First-principles data

| crystal | symmetry | theory | result |
|---|---|---|---|
| AuTaS2 | P-6m2 | r2SCAN | real part ε1 of the complex permittivity for 633 nm light 14; dielectric loss factor ε″ at 633 nm wavelength 15 |
| Au2Ga2Sn | P63/mmc | HSE06 | calculated bandgap 0.00 eV |